Computed values

Crystal  System  Method  Remark  Stable charge state at the VBM of amorphous ZrO$_2$ [e]  q at E$_F$ = E$_{CBM}$ of amorphous ZrO$_2$ [e]
V_O with 2 added H near the a-ZrO$_2$/a-Al$_2$O$_3$ interface  a-Al$_2$O$_3$ side of interface 1, d = 0.1 Å  DFT-HSE06  one site in one model; shallow levels aren't counted; the passivant doesn't stay bonded at the defect; includes a wider rearrangement of the stack  4  -1